Calculated properties

compound  symmetry  system  theory  remark  result
PtAl2  Fm-3m  off-stoichiometric, +0.2 at.% Al  r²SCAN + dilute-defect thermodynamics  this method missed its lab check on diffusion in compounds  effective activation energy for Al vacancy-mediated diffusion at 300 °C (formation + migration) 3.60 eV; effective activation energy for divacancy-mediated diffusion at 300 °C (formation + migration) 4.21 eV; apparent activation energy for interstitial-mediated diffusion at 300 °C, Al interstitial, formation plus migration 1.42 eV; apparent activation energy for interstitial-mediated diffusion at 300 °C, Pt interstitial, formation plus migration 4.07 eV
clean W(110)  -  ordered monolayer of the phosphonic acid C8H19O3P (R-PO(OH)2 → RPO3H* + ½ H2, R = octyl), packing density 4.04 molecules/nm², 2 per supercell  BEEF-vdW on rev-vdW-DF2 geometries  not checked against measurements  reaction energy per molecule relative to the uncoated surface and gas-phase molecules (negative = favorable) -2.69 eV; substrate workfunction (WF) before SAM deposition 5.07 eV
Si–N bond cleavage in SiH(NH2)2–NHSiH3 (cluster model of H-rich nitride or polysilazane) by HF in aqueous solution  -  3 additional explicit H₂O, etchant at 1 mol L⁻¹, associative reaction path  ωB97M-V/SMD//B3LYP-D4  this method missed its lab check; probably overstates the barrier, as another protonated group would leave first; ωB97M-V's Si-N barriers are far below those from measured etch rates  electronic part (gas phase) of the Gibbs activation barrier at 25 °C 113.7 kJ/mol; continuum solvation term of the activation Gibbs energy ΔG‡ at 25 °C -39.6 kJ/mol; ZPE contribution to ΔG‡ at 25 °C -5.7 kJ/mol; finite-temperature enthalpy correction to the Gibbs free energy barrier (without ZPVE) at 25 °C -0.5 kJ/mol; entropic barrier −TΔS‡ at 25 °C -2.2 kJ/mol
slab model of the antipolar orthorhombic Pbca Hf0.5Zr0.5O2 (010) surface (free-standing, 6 cation layers)  -  indexed on a 10.0 × 5.2 × 5.1 Å cell, Hf and Zr in alternate planes, in-plane lattice relaxed, with areas as cut, bare  r²SCAN+rVV10  not checked against measurements  mean nearest-neighbor cation–anion distance in cation layer 1 from the face with higher E_vac 2.053 Å; mean nearest-neighbor cation–anion distance in cation layer 2 from the face with higher E_vac 2.139 Å; mean nearest-neighbor cation–anion distance in cation layer 3 from the face with higher E_vac 2.145 Å; mean nearest-neighbor cation–anion distance in cation layer 4 from the face with higher E_vac 2.145 Å; mean nearest-neighbor cation–anion distance in cation layer 5 from the face with higher E_vac 2.137 Å; mean nearest-neighbor cation–anion distance in cation layer 6 from the face with higher E_vac 2.065 Å
Ca+Hf co-substituted AlN in the zinc blende structure (cation site fractions: Ca 4.17%, Hf 4.17%)  -  stress-free, Al44Ca2Hf2N48 SQS supercell, one configuration  HSE06 on r²SCAN+rVV10 geometries  this method missed its lab check  calculated electronic band gap (counting any defect levels) 3.18 eV
gaseous [CuH]2  -  name: copper monohydride dimer  binary-encounter-Bethe (BEB) theory on Hartree-Fock orbitals with an ωB97M-V threshold  not checked against measurements; its ionization threshold is unsure; Hartree-Fock's electronic state may differ from DFT's  maximum total ionisation cross section by electron impact 7.32 Å²; electron energy at the ionization cross section maximum 108 eV
hydroxylated monoclinic ZrO2 (-111) surface with a bridging OH density of 4.5 nm⁻²  -  reaction O-H* + MoO2Cl2 → O-MoO2Cl* + HCl at a full inhibitor layer of ethanol (bound by EtOH + OH* → C2H5O* + H2O; 4.5 per nm²), less one molecule per cell,, in-plane cell area 1.33 nm², pressure of the gas 10 Pa  transition-state theory on rev-vdW-DF2//r²SCAN+rVV10  not checked against measurements; a higher saddle may lie on the way; an unconfirmed saddle; the separated products may be too high; with estimated vibrations  log10 of the net rate per site in s⁻¹ at 250 °C, ignoring competing reactions 4.2; log10 of the net rate per site in s⁻¹ at 400 °C, ignoring competing reactions 4.2; log10 of the net rate per site in s⁻¹ at 550 °C, ignoring competing reactions 4.1
cluster of 5 W atoms on the clean β-Si3N4(0001) surface  -  unreacted on the surface  rev-vdW-DF2  the same calculation in r2SCAN+rVV10 missed its lab check; an atom lies within the surface; the surface is metastable, as it has a lower form; the flat form isn't level  energy of the heaped or upright form less the flat-lying form 0.27 eV